According to r²SCAN with HSE06's shift, amorphous ZrO₂-Bi₂O₃ (32.5 mol% Bi₂O₃, balance ZrO₂) (remark: a learned potential made the glass) has a computed Tauc gap of 3.66 eV and a refractive index (633 nm) of 2.294.
At the r²SCAN with HSE06's shift level, amorphous Al₂O₃-HfO₂-ZrO₂ (29.8 mol% ZrO₂ and 24.2 mol% Al₂O₃, balance HfO₂) (remark: a learned potential made the glass) shows a computed Tauc gap of 5.41 eV and a refractive index (633 nm) of 2.000.
According to r²SCAN with HSE06's shift, amorphous Sc₂O₃/Al₂O₃-doped HfO₂ (13.1 mol% Sc₂O₃ and 6 mol% Al₂O₃) (remark: a learned potential made the glass) has a computed Tauc gap of 5.52 eV and a refractive index (633 nm) of 2.057.
At the r²SCAN with HSE06's shift level, amorphous Y₂O₃/Al₂O₃-doped SiO₂ (16.4 mol% Y₂O₃ and 4.8 mol% Al₂O₃) (remark: a learned potential made the glass) shows a computed Tauc gap of 6.63 eV and a refractive index (633 nm) of 1.629.